When a RhAl(001)/BaTiO₃(001)/RhAl(001) capacitor (P4mm film, Rh-terminated electrodes) under short-circuit boundary conditions (16 cation planes thick, ending in TiO2 below and BaO above, CsCl-type RhAl strained to fit the film, abrupt single-domain model, polarized toward the top interface) is calculated with r2SCAN+rVV10 (remark: not checked against measurements; the electrode is strained by up to 5.7%), the normalized out-of-plane polarization P/P_bulk in the middle of the film is 103 %.

When an MFM capacitor at V = 0 (film: Pca21 HfO₂ (001), both electrodes: Cu (111)) (8 cation layers thick, fcc Cu strained to match the film, abrupt interfaces, single domain, polarization referenced to cubic fluorite) is calculated with r2SCAN+rVV10 (remark: not checked against measurements; the electrode is strained by up to 5.3%), the normalized out-of-plane polarization P/P_bulk in the middle of the film is 108 %.